r²SCAN gives the (001) surface of NaS2 (space group I-42d) (ending in Na over 2 S and 2 S) a perpendicular relaxation of the outermost sodium atoms away from the slab's central plane of -0.34 Å.
r²SCAN gives the (112) surface of Sr2AgZn7 (space group P-4m2) (ending in 2 Zn over Sr2AgZn3) a perpendicular relaxation of the outermost zinc atoms away from the slab's central plane of -0.21 Å.
r2SCAN+rVV10 gives the (100) surface of Bi3InSn2Se8 (space group C2/m) (ending in Sn over 2 Se) a perpendicular relaxation of the outermost tin atoms away from the slab's central plane of -0.28 Å.
r²SCAN predicts that the Sr3TiO5 (111) surface (space group I4/mcm) (a half-occupied layer of Sr2Ti2 termination above SrO3) has a perpendicular relaxation of the outermost titanium atoms away from the slab's central plane of 0.09 Å and a perpendicular relaxation of the outermost strontium atoms away from the slab's central plane of -0.46 Å.